Computed values

HSE06 run on In8P3As5 (Pm), +2% biaxial strain in the (001) plane finished: calculated minimum direct energy gap = 0.485 eV
HSE06@PBE run on strontium nitride bromide (R-3m), on the lattice of Sr2NCl finished: calculated minimum direct energy gap = 2.964 eV
WC run on AlGaN2 (P4/mmm) finished: calculated minimum direct energy gap = 2.082 eV
LDA run on Al2PAs (R3m), +3% biaxial strain in the (0001) plane finished: calculated minimum direct energy gap = 1.509 eV
HSE06 run on Al4Sb3As (P-43m) finished: calculated minimum direct energy gap = 1.566 eV
PBE0@PBE run on SnO2 (P41212), at 6 GPa finished: calculated minimum direct energy gap = 3.474 eV; vs measured: SnO2 (P42/mnm): band gap = 3.6 eV (n-type)
HSE06 run on TiSiO4 (P2) finished: calculated minimum direct energy gap = 5.297 eV
PBE run on Mg2SiSe6S, two-dimensional crystal, -1.5% biaxial strain in its plane (remark: doubtful: the cells may differ in a second way, such as a distortion that only some of them made, so their differences needn't come from the stated change) finished: calculated minimum direct energy gap = 1.014 eV